Within r²SCAN, PbPd2Rh2FeMn2 in Pmmn is found to have a largest site-resolved magnetic moment of 4.10 Bohr magnetons, a magnetization of 0.00 T, a modulus of the electron spin polarization P(E_F) of 0.00 % and an energy change from FM to the most stable non-FM ordering of -8 meV per magnetic atom.

TiV2O6H2 in Pnma was studied in r2SCAN+U, where its largest site-resolved magnetic moment equals 1.48 Bohr magnetons, its magnetization equals 0.00 T and its energy change from FM to the most stable non-FM ordering equals -9 meV per magnetic atom.

the Hf-Ti-Au compound HfTi2Au6 in Immm was studied in r²SCAN, where its largest site-resolved magnetic moment equals 0.74 Bohr magnetons, its magnetization equals 0.00 T, its modulus of the electron spin polarization P(E_F) equals 0.00 % and its energy change from FM to the most stable non-FM ordering equals -19 meV per magnetic atom.

Within r²SCAN, the Zr-Co-Ga compound Zr3Co39Ga38 in P4/m (remark: the magnetic order is undecided) is found to have a largest site-resolved magnetic moment of 0.93 Bohr magnetons, a magnetization of 0.08 T, a modulus of the electron spin polarization P(E_F) of 8 % and an energy change from FM to the most stable non-FM ordering of -26 meV per magnetic atom.

Within r²SCAN, Co2VGe in Fm-3m is found to have a largest site-resolved magnetic moment of 1.20 Bohr magnetons, a magnetization of 0.75 T, a modulus of the electron spin polarization P(E_F) of 100 % and an energy change from FM to the most stable non-FM ordering of 94 meV per magnetic atom.

Within r2SCAN+U, Ba4Fe4MoO32S7 in P1 (remark: the magnetic order is undecided) is found to have a largest site-resolved magnetic moment of 3.50 Bohr magnetons, a magnetization of 0.00 T and an energy change from FM to the most stable non-FM ordering of -0.8 meV per magnetic atom.

NaTl23Cu7MoBr48 in P-1 was studied in r2SCAN+U+rVV10 (remark: the magnetic order is undecided), where its largest site-resolved magnetic moment equals 2.29 Bohr magnetons, its magnetization equals 0.01 T and its energy change from FM to the most stable non-FM ordering equals 0.0 meV per magnetic atom.

Within r2SCAN+U, manganese titanium oxide (MnTi2O6) in P4_2/mnm is found to have a largest site-resolved magnetic moment of 2.59 Bohr magnetons, a magnetization of 0.00 T and an energy change from FM to the most stable non-FM ordering of -3 meV per magnetic atom.

CsNi2SiO3(AsO4) in R-3 was studied in HSE, where its largest site-resolved magnetic moment equals 1.74 Bohr magnetons, its magnetization equals 0.00 T and its energy change from FM to the most stable non-FM ordering equals -2 meV per magnetic atom.

strontium zirconium antimonide (SrZrSb) in P4/nmm was studied in r2SCAN+rVV10 (remark: the magnetic order is undecided), where its largest site-resolved magnetic moment equals 0.12 Bohr magnetons, its magnetization equals 0.00 T, its modulus of the electron spin polarization P(E_F) equals 0.00 % and its energy change from FM to the most stable non-FM ordering equals -0.6 meV per magnetic atom.

V13S24 in P-31m was studied in r²SCAN (remark: the magnetic order is undecided), where its largest site-resolved magnetic moment equals 1.79 Bohr magnetons, its magnetization equals 0.30 T, its modulus of the electron spin polarization P(E_F) equals 100 % and its energy change from FM to the most stable non-FM ordering equals 4 meV per magnetic atom.

Within r²SCAN, Hf2IrHg in P4/nmm (remark: the magnetic order is undecided) is found to have a largest site-resolved magnetic moment of 0.23 Bohr magnetons, a magnetization of 0.00 T, a modulus of the electron spin polarization P(E_F) of 0.00 % and an energy change from FM to the most stable non-FM ordering of -4 meV per magnetic atom.